Calculated properties

a-InGaZnO<sub>4</sub> obtained at a quenching rate of 3 K ps⁻¹, In atom (bonded to 6 O at 2.08 to 2.32 Å), pristine structure from quench run 2 by HSE06 on r2SCAN geometries (remark: such values missed their lab check, which had only other elements; a learned potential made the glass) → C_Q(¹¹⁵In) 193 MHz